Computed values

CHF2 on Ir(211); rev-vdW-DF2; shortest C–Ir bond length between adsorbate and surface: 2.04 Å; longest F–C bond in the adsorbed species: 1.47 Å; C-H bond length of the adsorbed species: 1.10 Å